Simulation summary

formula  symmetry  system  functional  remark  result
pyrargyrite (Ag3SbS3)  #161  pressurized to 0.5 GPa  GGA-PBE  -  orientationally averaged effective hole mass (harmonic average) 0.527 mₑ
MgSn3O4 (magnesium tin oxide)  #38  -  LDA  doubtful: it includes the strain energy of another functional's geometry  E_f -1.8 eV atom⁻¹
Pd4GeSi  #187  -  MACE-MPA-0 (machine-learned potential)  -  E_f -0.5 eV atom⁻¹
SnBiGaTe4 (tin bismuth gallium telluride)  #160  in the SnBiSbTe4 lattice  rev-vdW-DF2  -  DOS within ~0.2 eV of EF 0.364 states/eV per atom